Simulation summary

wurtzite aluminum nitride, Sb-on-N substitution, charge +2, spin 1, about Cs symmetry, nucleus: N with 4 Al at 1.85 to 1.92 Å, 3.15 Å from the atom with the most spin, mean of 2 alike by PBEsol on HSE06 geometries → ¹⁴N Fermi contact hyperfine constant 4.87 MHz, ¹⁴N dipolar HFCC A_dip (A∥ = A_iso + 2A_dip) 2.58 MHz, ¹⁴N quadrupole coupling constant e²qQ/h -0.35 MHz, N↑ − N↓ in the atom's Voronoi cell 0.100 electrons
α-gallium nitride, Mg-on-Ga substitution adjacent to a Be-on-Ga substitution, charge -1, spin 1/2, about C1 symmetry, nucleus: N with 1 Be at 1.83 Å, 2 Ga at 1.96 to 1.97 Å and 1 Mg at 2.21 Å, with the most spin by r²SCAN on HSE06 geometries (remark: in a test radical the isotropic part was over 25% off the all-electron value) → ¹⁴N Fermi contact hyperfine constant 35.8 MHz, ¹⁴N dipolar HFCC A_dip (A∥ = A_iso + 2A_dip) 26.6 MHz
HfO2 (Pca21), N on O's site next to Si on Hf's site, charge 0, spin 1/2, on the O site with 3 Hf at a mean 2.10 Å, about C1 symmetry, nucleus: N with 1 Si at 1.83 Å and 2 Hf at 2.24 to 2.29 Å, part of the defect and with the most spin by HSE06 (remark: this charge is never the stable one; the electron may be partly the host's own) → ¹⁴N Fermi contact hyperfine constant 26.1 MHz, ¹⁴N dipolar HFCC A_dip (A∥ = A_iso + 2A_dip) 38.8 MHz, ¹⁴N quadrupole coupling constant e²qQ/h 4.90 MHz, EFG asymmetry (Vxx − Vyy)/Vzz 0.42, N↑ − N↓ in the atom's Voronoi cell 0.849 electrons, spin-up minus spin-down s occupation in the atom's PAW sphere 0.020 electrons
cubic boron nitride (BN) (F-43m), Mg-on-B substitution adjacent to a Be-on-B substitution, charge -1, spin 1/2, about Cs symmetry, nucleus: N with 4 B at 1.54 to 1.57 Å, 2.31 Å from the atom with the most spin, mean of 2 alike by r²SCAN on HSE06 geometries (remark: in a test radical the isotropic part was over 25% off the all-electron value) → ¹⁴N Fermi contact hyperfine constant 7.47 MHz, ¹⁴N dipolar HFCC A_dip (A∥ = A_iso + 2A_dip) 3.71 MHz
β-silicon nitride (P63/m), Ti-on-Si substitution adjacent to a C-on-Si substitution, charge +1, spin 1/2, about C1 symmetry, nucleus: N with 3 Si at 1.74 to 1.75 Å, 2.81 Å from the atom with the most spin by HSE06 → ¹⁴N Fermi contact hyperfine constant 5.55 MHz, ¹⁴N dipolar HFCC A_dip (A∥ = A_iso + 2A_dip) 3.43 MHz, ¹⁴N quadrupole coupling constant e²qQ/h -1.92 MHz, EFG asymmetry (Vxx − Vyy)/Vzz 0.20, N↑ − N↓ in the atom's Voronoi cell 0.058 electrons, spin-up minus spin-down s occupation in the atom's PAW sphere 0.003 electrons